Calculated properties

[r2SCAN+rVV10] hydroxylated α-Al2O3(0001) (15.3 bridging OH nm⁻²), reaction O-GaMe2* + H2O → O-GaMe(OH)* + CH4 (co-reactant's ligand exchange; following O-H* + GaMe3 → O-GaMe2* + CH4; the grafted Ga is bonded to one O and one OH of the surface), 1.37 nm² supercell (remark: charges from the smooth valence density): net charge on the reacting Ga atom from Bader analysis of the transition state = 1.62 e, net charge on the reacting C atom from Bader analysis of the transition state = -0.40 e, net charge on the reacting O atom from Bader analysis of the transition state = -1.29 e, net charge on the reacting H atom from Bader analysis of the transition state = 0.44 e